Computed values

- MoSnSe4 in Pmmn: rev-vdW-DF2 formation energy from the elements -0.27 eV per atom